## Fm-3m PbS(100) on Cmc21 Al4CO4(010)
r²SCAN+rVV10 with HSE06 band edges results
valence band lineup (PbS measured from Al4CO4): 3.34 eV
conduction band lineup (PbS measured from Al4CO4): -1.43 eV

## SmSI(0001) (R-3m)/Ge(111) (Fd-3m) interface
r²SCAN+rVV10 with HSE06 band edges results
remark: 4f levels left out
valence band lineup (SmSI measured from Ge): -2.21 eV
conduction band lineup (SmSI measured from Ge): 0.291 eV

## Ba4Sb2O(001) (I4/mmm)/Cu2HgSiTe4(001) (I-42m) interface
r²SCAN+rVV10 with HSE06 band edges results
valence band lineup (Ba4Sb2O measured from Cu2HgSiTe4): -0.0481 eV
conduction band lineup (Ba4Sb2O measured from Cu2HgSiTe4): 0.214 eV

## LaAlO3(0001) (R-3c)/BeO(0001)B (P63mc) interface, coincidence cell 2
r²SCAN+rVV10 with HSE06 band edges results
valence band lineup (LaAlO3 measured from BeO): -0.0872 eV
conduction band lineup (LaAlO3 measured from BeO): -4.44 eV

## C(110) (Fd-3m)/ScNiBi(110) (F-43m) interface
r²SCAN+rVV10 with HSE06 band edges results
valence band lineup (C measured from ScNiBi): -1.13 eV
conduction band lineup (C measured from ScNiBi): 3.97 eV

## SrSe(100) (Fm-3m)/BaTiO3(100) (P4mm) interface
r²SCAN+rVV10 with HSE06 band edges results
valence band lineup (SrSe measured from BaTiO3): 2.01 eV
conduction band lineup (SrSe measured from BaTiO3): 1.66 eV

## Cmce P(010) on P-3m1 Rb2PtC2(10-10)
r²SCAN+rVV10 with HSE06 band edges results
valence band lineup (P measured from Rb2PtC2): 0.00887 eV
conduction band lineup (P measured from Rb2PtC2): -1.09 eV

## R-3m B6P(10-11) on Pm-3m BaSnO3(110)
r²SCAN+rVV10 with HSE06 band edges results
valence band lineup (B6P measured from BaSnO3): 2.29 eV
conduction band lineup (B6P measured from BaSnO3): 2.91 eV

## Th3P4(100) (I-43d)/Si(100) (Fd-3m) interface
r²SCAN+rVV10 with HSE06 band edges results
valence band lineup (Th3P4 measured from Si): 0.218 eV
conduction band lineup (Th3P4 measured from Si): -0.352 eV

## P63/mmc BaAgSb(0001) on P63/mmc WSe2(0001)
r²SCAN+rVV10 with HSE06 band edges results
valence band lineup (BaAgSb measured from WSe2): 1.63 eV
conduction band lineup (BaAgSb measured from WSe2): 0.568 eV

## CsBr(100) (Pm-3m)/MgO(100) (Fm-3m) interface
r²SCAN+rVV10 with HSE06 band edges results
valence band lineup (CsBr measured from MgO): -1.59 eV
conduction band lineup (CsBr measured from MgO): -2.72 eV

## InP(111)B (F-43m)/Bi2Te2Se(0001) (R-3m) interface
r²SCAN+rVV10 with HSE06 band edges results
valence band lineup (InP measured from Bi2Te2Se): 0.441 eV
conduction band lineup (InP measured from Bi2Te2Se): 1.53 eV

## GeS(001) (Pnma)/BaHI(001) (P4/nmm) interface
r²SCAN+rVV10 with HSE06 band edges results
valence band lineup (GeS measured from BaHI): 1.07 eV
conduction band lineup (GeS measured from BaHI): -0.737 eV

## Ag2O3(010) (Fdd2)/ZnTe(110) (F-43m) interface
r²SCAN+rVV10 with HSE06 band edges results
valence band lineup (Ag2O3 measured from ZnTe): -1.22 eV
conduction band lineup (Ag2O3 measured from ZnTe): -1.56 eV

## BaB2Se6(001) (Cmce)/InP(100) (F-43m) interface
r²SCAN+rVV10 with HSE06 band edges results
valence band lineup (BaB2Se6 measured from InP): -1.32 eV
conduction band lineup (BaB2Se6 measured from InP): -0.113 eV

## I4/mmm Ba3In2O6(001) on P4/nmm BaZrN2(001)
r²SCAN+rVV10 with HSE06 band edges results
valence band lineup (Ba3In2O6 measured from BaZrN2): -1.70 eV
conduction band lineup (Ba3In2O6 measured from BaZrN2): -1.57 eV